When diethylzinc adsorbed on a full inhibitor layer of butanethiol (bound by BuSH + OH* → C4H9S* + H2O; 3.3 per nm²) on OH-terminated amorphous HfO2 (6.7 OH nm⁻²) (1.19 nm² supercell) is calculated with optB88-vdW//r2SCAN+rVV10 (remark: not checked against measurements; one patch of a glass that a learned potential made), the molecular adsorption energy (negative if bound) is -0.69 eV.
We ran rev-vdW-DF2//r2SCAN+rVV10 on the reaction N-H* + HfCp(NMe2)3 → N-Hf(NMe2)3* + CpH (HfCp(NMe2)3 = (cyclopentadienyl)tris(dimethylamido)hafnium) on NH2-terminated α-cristobalite SiO2(101) (4.9 NH2/nm²) (1.63 nm² supercell) (remark: not checked against measurements; the slab has a lower form; the surface is metastable, as it has a lower form) and found that its reaction energy (from the separated reactants to the adsorbed products) is -0.21 eV, its reaction energy (from the separated reactants to the separated products) is 0.16 eV and its desorption energy of the gaseous product is 0.37 eV.
When the reaction ZrCp(NMe2)3 → Zr(NMe2)3* + C5H5* (ZrCp(NMe2)3 = (cyclopentadienyl)tris(dimethylamido)zirconium) on bare TiN(100) (1.16 nm² cell, gas at 10 Pa) is calculated with transition-state theory on r2SCAN+rVV10 (remark: this method missed its lab check on sticking probabilities; crowded by its periodic images; from a constrained structure, not a true saddle; the product can fall back, so it assumes a further step that takes 1 s; with estimated vibrations), the log10 of the net rate per site in s⁻¹, ignoring competing reactions (150 °C) is -1.9, the log10 of the net rate per site in s⁻¹, ignoring competing reactions (250 °C) is -1.0, the log10 of the net rate per site in s⁻¹, ignoring competing reactions (350 °C) is -1.3 and the log10 of the net rate per site in s⁻¹, ignoring competing reactions (450 °C) is -3.5.
We ran rev-vdW-DF2//r2SCAN+rVV10 on tricarbonyl(cycloheptatriene)molybdenum adsorbed on a full inhibitor layer of pyridine (bound by pyridine → C5H4N* + ½ H2; 4.7 per nm²) on clean W(110) (1.48 nm² supercell) (remark: not checked against measurements) and found that its molecular adsorption energy (negative if bound) is -0.54 eV.
When the reaction [C6H5O]* + Ru(tmm)(CO)3 → [C6H5O]Ru(tmm)(CO)2* + CO (Ru(tmm)(CO)3 = tricarbonyl(trimethylenemethane)ruthenium) at a full inhibitor layer of phenol (bound by phenol → C6H5O* + ½ H2; 2.5 per nm²) on clean Ru(0001) (1.57 nm² supercell) is calculated with r2SCAN+rVV10, the Bader charge of the reacting O atom at the transition state is -1.19 e, the Bader charge of the reacting Ru atom at the transition state is 0.85 e and the Bader charge of the reacting C atom at the transition state is 1.14 e.
When the reaction Ru(acac)2(CO)2 → RuC12H14O6* (in which the surface's O-H bond parts; Ru(acac)2(CO)2 = bis(acetylacetonato)dicarbonylruthenium) on (0001) surface of wurtzite CoO bearing 5.7 bridging OH groups per square nanometre, representing cobalt native oxide (surface cell area 1.40 nm², p = 10 Pa) is calculated with transition-state theory on HSE06-D3(BJ)//r2SCAN+rVV10 (remark: r2SCAN+rVV10 missed its lab check on sticking probabilities; a lower, reacted state exists; the product can fall back, so it assumes a further step that takes 1 s), the log10 of the net rate per site in s⁻¹, ignoring competing reactions (150 °C) is -3.7, the log10 of the net rate per site in s⁻¹, ignoring competing reactions (250 °C) is -3.6, the log10 of the net rate per site in s⁻¹, ignoring competing reactions (350 °C) is -4.2 and the log10 of the net rate per site in s⁻¹, ignoring competing reactions (450 °C) is -5.8.
We ran transition-state theory on optB88-vdW//r2SCAN+rVV10 on the reaction [C2H3O2]* + MoCl5 → Cl* + [C2H3O2]MoCl4* at a full inhibitor layer of acetic acid (bound by AcOH + OH* → C2H3O2* + H2O; 4.1 per nm²), less one molecule per cell, on model native oxide of Mo: a-MoO3, 4.1 OH nm⁻² (surface cell area 1.46 nm², p = 10 Pa) (remark: not checked against measurements; an unconfirmed saddle; one patch of a glass that a learned potential made; the reference layer relaxed to a lower form; with estimated vibrations) and found that its log10 of the rate constant of the reaction from the adsorbed state in s⁻¹ (400 °C) is 2.7.
When (tert-butylimido)tris(dimethylamido)tantalum adsorbed on a full inhibitor layer of aniline (bound by aniline → C6H6N* + ½ H2; 2.6 per nm²) on clean Mo(110) (1.54 nm² supercell) is calculated with transition-state theory on optB88-vdW//r2SCAN+rVV10 (remark: not checked against measurements; with estimated vibrations), the Arrhenius activation energy of molecular desorption (250 °C) is 1.01 eV, the log10 of the rate constant of molecular desorption in s⁻¹ (150 °C) is 7.8, the log10 of the rate constant of molecular desorption in s⁻¹ (250 °C) is 10.1 and the log10 of the rate constant of molecular desorption in s⁻¹ (350 °C) is 11.6.
When dimethylbis(methylcyclopentadienyl)hafnium adsorbed on clean Cu(111) (1.48 nm² supercell) is calculated with rev-vdW-DF2//r2SCAN+rVV10 (remark: this method missed its lab check on desorption), the molecular adsorption energy (negative if bound) is -0.84 eV.
We ran rev-vdW-DF2//r2SCAN+rVV10 on the reaction Ge-H* + MoOCl4 → Ge-(MoOCl4·H)* on Si0.5Ge0.5(100) with OH on each dimer's Si and H on its Ge, on alternate sides of the row (1.22 nm² supercell) (remark: r2SCAN+rVV10 missed its lab check on barriers; an electron probably moves on adsorption; one random arrangement of the alloy) and found that its activation barrier (from the adsorbed state) is 1.14 eV.
We ran optB88-vdW//r2SCAN+rVV10 on the reaction Hf(NMe2)4 → Hf(NMe2)3* + NMe2* (Hf(NMe2)4 = tetrakis(dimethylamido)hafnium) at a full inhibitor layer of (dimethylamino)trimethylsilane (bound by SiMe3(NMe2) → SiC5H14N* + ½ H2; 1.9 per nm²) on bare c-TaN(100) (distorted) (1.54 nm² supercell) (remark: not checked against measurements; its electronic state is in doubt; the ideal slab's distortion is peculiar to this cell; the top is only an upper limit; the top may be a constrained point on the way into the layer; the top of the way in, as none of the reaction's own was located) and found that its transition-state energy (relative to the separated reactants) is -0.41 eV and its shift of the transition-state energy by the inhibitor (inhibited less uninhibited surface, each at its best site) is 2.44 eV.